With DFT-LDA, we obtain for Se₈Sn₃Zr (R3̄m) an average volume per atom of 25 Å³ per atom.
Calculations on O₄TiV (Cmmm) (+1.2% biaxial strain parallel to (100)) with DFT-LDA yield a total magnetic moment per atom of 0.2 μ_B/atom.
With revTPSS, we obtain for BiHf₂KO₆ (P4/mmm) a computed E_g^dir of 2.890 eV.
With PBE+D3(BJ), we obtain for B₂NP (P3m1) (at 6 gigapascals) a D(E) averaged from about 0.4 eV below to about 0.4 eV above E_F of 0.217 states/eV per atom.
Calculations on Al₃Co (Pm3̄m) (+3% uniaxial deformation along [111], cell otherwise fixed) with DFT (PBE) (remark: without LO-TO splitting) yield a highest Γ-point phonon frequency of 406 cm-1.
Calculations on H₄HfV₂ (I4₁/a) (-0.5% biaxial strain parallel to (001)) with PET-OMat-S (machine-learned potential) yield an average volume per atom of 8 Å³ per atom.
With PET-OMat-S (machine-learned potential), we obtain for W3AlC2 (P63/mmc) (remark: without LO-TO splitting) a highest Γ-point phonon frequency of 640 cm-1.
With DFT (PBEsol), we obtain for SSe₃Sn₆Te₂ (Pm) a theoretical density of 6.247 g/cm3, a ⟨d_NN⟩ of 2.929 Å, an a of 7.404 Å, a b-axis lattice constant of 4.263 Å, a c of 10.41 Å and a conventional unit cell angle β of 90.19 °.
With PW91, we obtain for O₃PbV (Pm3̄m) (at the lattice parameters of PbSbO₃) a total magnetic moment per atom of 0.2 μ_B/atom.
Calculations on ordered Ge₀.₂Si₀.₈C (I4̄) with GFN1-xTB (tight binding) yield an isotropic aggregate V_S of 6.098 km/s and a Debye temperature from elastic constants of 891.4 K.
Calculations on Al₃Cu (R3̄m) with PET-OMat-S (machine-learned potential) yield an average volume per atom of 15 Å³ per atom.
With DFT (PBE), we obtain for MnPZr₄ (P4/mcc) an average volume per atom of 19 Å³ per atom.
Calculations on Mo₃ReS₄Se₄ (Pm) (+1.2% biaxial strain parallel to (001)) with r2SCAN+D3(BJ) yield a D(E) averaged from about 0.4 eV below to about 0.4 eV above E_F of 0.249 states/eV per atom, a strain energy of 3.092 meV atom⁻¹ and a ⟨σ_∥⟩ (tension positive) of 2.148 GPa.
Calculations on ordered W₀.₆Mo₀.₄N (Cm) (+1% biaxial strain parallel to (100)) with WC yield a D(E) averaged from about 0.2 eV below to about 0.2 eV above E_F of 0.511 states/eV per atom.
With DFT (PBE), we obtain for CoMo (Pm3̄m) a D(E) averaged from about 0.2 eV below to about 0.2 eV above E_F of 1.422 states/eV per atom, a spin polarisation of the electronic states near the Fermi level of -18.42 % and a largest local magnetic moment (spin contribution) of 1.548 μ_B.
Calculations on Nb₃W₃Zn₄ (Amm2) (-2.4% biaxial strain parallel to (010)) with PET-OMat-S (machine-learned potential) yield a strain energy of 19.89 meV atom⁻¹ and a ⟨σ_∥⟩ (tension positive) of -8.623 GPa.
With r2SCAN meta-GGA, we obtain for SZn (P3m1) (-2.4% biaxial strain parallel to (0001)) a computed band gap of 2.8 eV. As measured, unstrained SZn (phase not stated) has a band gap of 3.6 eV (bulk).
Calculations on ordered Sn₀.₂₅Si₀.₇₅ (P3m1) (uniaxial strain ∥ [112̄0]: -0.8%) with GFN1-xTB (tight binding) yield a lowest optical phonon frequency at Γ (imaginary shown as negative) of 53.90 cm-1.
Calculations on C₇Si₆Sn (R3m) (uniaxial strain ∥ [112̄0]: +1.5%) with PET-MAD-S 1.6 (machine-learned potential) yield a strain energy of 2.955 meV atom⁻¹ and a uniaxial stress σ (positive in tension) of 5.664 GPa.
With DFT (PBE), we obtain for Al₂Y₃ (P4₂/mnm) (+2.4% uniaxial deformation along [001], cell otherwise fixed) a D(E) averaged from about 0.4 eV below to about 0.4 eV above E_F of 1.196 states/eV per atom, a strain energy of 3.768 meV atom⁻¹ and a uniaxial stress σ (positive in tension) of 1.926 GPa.
With rigid-ion Morse (force field), we obtain for ordered Ge₀.₂₅Si₀.₇₅O₂ (Immm) (remark: without LO-TO splitting) a highest Γ-point phonon frequency of 1035 cm-1.
Calculations on N₃Nb₂Zr (I4/mmm) with DFT (PBEsol) yield a D(E) averaged from about 0.2 eV below to about 0.2 eV above E_F of 0.428 states/eV per atom.
Calculations on BLaSc₃ (Pm3̄m) with rSCAN yield a D(E) averaged from about 0.2 eV below to about 0.2 eV above E_F of 1.404 states/eV per atom.
Calculations on InPtZn (Imma) (uniaxial strain ∥ [001]: -2.4%) with PET-OMat-S (machine-learned potential) yield an average volume per atom of 18 Å³ per atom.